Crystal & Space group & Case & Method & Result \\
\hline
rhombohedral Zn3Ni4Mn & R-3m & - & r²SCAN & E_f -0.25 eV/atom \\
rhombohedral Sn2NaAs2 & R-3m & - & r2SCAN+rVV10 & current spin polarisation (positive for majority spin) 0.00 %; rms Fermi velocity 4.84 10⁵ m/s; ω_p,min over all directions 1.97 eV; resistivity scaling figure of merit ρ_0 × λ 33.9 10⁻¹⁶ Ω m²; minimum ρλ over the transport axes 28.4 10⁻¹⁶ Ω m²; resistivity scaling figure of merit ρ_0 × λ (worst axis) 55.2 10⁻¹⁶ Ω m² \\
orthorhombic GaLa3O6 & Cmc2_1 & temperature: 300 & Boltzmann equation in the hybrid HSE06 & mean phonon thermal conductivity at 300 K from Boltzmann transport with the HSE06 hybrid functional 2.73 W m⁻¹ K⁻¹; phonon thermal conductivity κ_ph in the direction where it is lowest, from the Boltzmann equation with HSE06 at 300 K 2.04 W m⁻¹ K⁻¹; lattice thermal conductivity anisotropy ratio κ_max/κ_min at 300 K (BTE, HSE06) 1.74; mean frequency-normalised phonon linewidth at 300 K from HSE06 Boltzmann transport 2.80 %; off-diagonal fraction κ_OD/κ_L at 300 K from phonon Boltzmann transport at the HSE06 level 14.01 % \\
FeCo4Ga & C2/m & (001) surface & r²SCAN & specific surface energy 2.19 J/m^2 \\
MgZn2S3 & Cmc21 & - & strained cells' levels (r2SCAN, without spin-orbit coupling) & electron deformation potential 5.7 eV \\
orthorhombic ordered Mg0.8Zn0.2Se & Cmc2_1 & - & r2SCAN, at 300 K with vibrations & equilibrium volume at 300 K (r2SCAN + phonons) 25.77 Å^3/atom \\
LaMg4Ni & P-62m & - & r²SCAN & E_f -0.12 eV/atom \\
monoclinic LaBa3O4 & C2/m & - & r²SCAN & e-ph-limited resistivity at 300 K, minimised over current direction 30.72 μΩ·cm \\
Cu2MgSiTe3S & Cm & - & HSE & theoretical E_g^dir 1.75 eV; theoretical fundamental gap including spin–orbit effects 1.60 eV \\
orthorhombic InZnGeAs3 & C222 & - & r²SCAN & E_f -0.25 eV/atom \\
Y2PdGa & P21/m & (111) surface & r²SCAN & vacuum work function 3.47 eV \\
orthorhombic InScSe3 & Cmc2_1 & - & r2SCAN's bands fitted to HSE06's (with spin-orbit coupling) & E_CBM − E_VBM of the bands used (HSE06+SOC) 1.85 eV \\